First-principles data

Formula & Case & Functional & Average Bader charge of Hf [e] & Average Bader charge of Zr [e] & Average Bader charge of O [e] \\
\hline
antipolar orthorhombic Pbca Hf$_{0.5}$Zr$_{0.5}$O$_{2}$ & Hf$_{16}$Zr$_{16}$O$_{64}$ SQS supercell, one configuration, matched to the polar phase's (101) plane at 0% biaxial strain, own lowest-energy orientation & r²SCAN+rVV10 & 2.73 & 2.69 & -1.36 \\